| formula | symmetry | case | functional | E_surf [J m⁻²] |
|---|---|---|---|---|
| MgFeF₄(100) surface | Cmmm | film 10.0 angstroms in thickness | DFT-PBEsol | 0.57 |